Q: What does r²SCAN-D4/SMD//B3LYP-D4 with 12 explicit outer waters give for aqueous complex formation ([Co(H2O)6]^2+ + C5H7NO4^2- = [Co(C5H7NO4)(H2O)3] + 3 H2O) (ligand, in any protonation state: L-glutamate) (remark: the same calculation in ωB97M-V/SMD missed its lab check; the method's mean absolute error on like measurements is 2.9 log units)?
A: The base-10 logarithm of the binding constant K at 25 °C is 11.1.